Computed values

Compound  Space group  System  Functional  Remark  Result
GeO8Zr3  I-42m  Ag(Zr) center (8-fold site), 1 of 6 replaced  r²SCAN  -  net spin magnetic moment per cell 1 Bohr magnetons; max. atomic spin moment ms 0.256 Bohr magnetons
platinum sesquisulfide  R-3m  neutral V(S) center (site 3 of 3), supercell size: 40 atoms  r2SCAN+rVV10  doubtful: the average over energy may be far from the value at the Fermi level itself, and can even change the other way  electronic density of states near the Fermi level (within about 0.4 eV) 0.193 states/eV per atom
Ba3Ni2O6  I4/mmm  -  GGA-PBEsol  -  electronic density of states near the Fermi level (within about 0.4 eV) 0.626 states/eV per atom; spin polarisation in the vicinity of the Fermi level 2.89 %; G_Hill 50.40 GPa; aggregate Young's modulus Y (VRH) 131.1 GPa; elastic constant C11 170.3 GPa; elastic constant C12 104.1 GPa
Tl2ZrSe3  P21/m  (010) surface, 4.0 Å film  HSE06  -  theoretical bandgap 2.60 eV
Au3CuLa2  Pmm2  -  GGA-PBEsol  -  electronic density of states near the Fermi level (within about 0.4 eV) 0.691 states/eV per atom
AlCu3Ni4  I4/mmm  -  r²SCAN  -  electronic density of states near the Fermi level (within about 0.2 eV) 0.572 states/eV per atom
Fe8Mn3Si5  Pm-3m  neutral V(Si) center (site 2 of 3), supercell size: 32 atoms  r²SCAN  doubtful  mean outward relaxation of the nearest neighbours around the defect -0.025 Å; maximum host-atom displacement 0.025 Å
magnesium sesquicarbide  C2/m  -  BEEF-vdW  -  theoretical maximum gap around the Fermi energy 1.692 eV; theoretical E_gap (HOMO-LUMO) 1.692 eV
C5Hf2NbTa2  I4/mmm  -  r²SCAN  -  a 3.206 Å; lattice parameter c 22.62 Å
B6V5  Cmmm  Fe(V) center (site 2 of 3), 1 of 20 replaced  r²SCAN  -  electronic density of states near the Fermi level (within about 0.4 eV) 0.362 states/eV per atom; spin polarisation in the vicinity of the Fermi level -0.30 %; net spin magnetic moment per cell 2.746 Bohr magnetons; max. atomic spin moment ms 2.349 Bohr magnetons
Ag2PdSn  P-6m2  (11-20) surface, 7.5 Å film  r²SCAN  -  work function φ 4.43 eV
Al3La2Zn5  P-4m2  neutral V(Al) center (5-fold site), 30-atom cell, μi = μi(pure element)  r2SCAN+SOC  doubtful: it includes the strain energy of another functional's geometry  E_f 1.40 eV